formula  symmetry  system  functional  remark  result
Ge3As4  P6_3/m, hexagonal  -  PBE+D3(BJ)  -  near-Fermi-level density of states (DOS, window half-width ≈ 0.4 eV) 0.288 states/eV per atom
HfVO4  Pmn2_1, orthorhombic  -  r2SCAN+rVV10  doubtful: it includes the strain energy of another functional's geometry  ΔE (vs. I-4m2 phase) -24.62 meV per atom
AlB4N5  Cm, monoclinic  at 8 GPa  GFN1-xTB (tight binding)  -  mean atomic volume 8.5 A^3/atom
Fe4CoNi  Pm, monoclinic  -  vdW-DF-C09  -  near-Fermi-level density of states (DOS, window half-width ≈ 0.2 eV) 0.928 states/eV per atom; spin polarization ratio near the Fermi energy -36.87 %; largest single-site spin moment (m_max) 2.515 μB
LiBr  I4/mmm, tetragonal  in the LiCl lattice  rev-vdW-DF2  -  nearest-neighbor distance averaged over all atoms 2.514 Å; ⟨d⟩ from the Br site to its 5 NNs 2.528 Å
GaHf2NbO8  I-4, tetragonal  -  HSE06@PBE  -  calculated E_gap 5.07 eV
ordered WS0.5Se1.5  Pmn2_1, orthorhombic  -2.25% biaxial strain parallel to (001)  r²SCAN  -  hole effective mass (harmonic mean over directions) 0.883 m₀
Gd3Rh2Ga2  Pbcm  -  PBE+U  -  largest single-site spin moment (m_max) 6.950 μB